Mn2Au5Si (Pbam) | DFT-r2SCAN | mean atomic volume 16.7 Å3/atom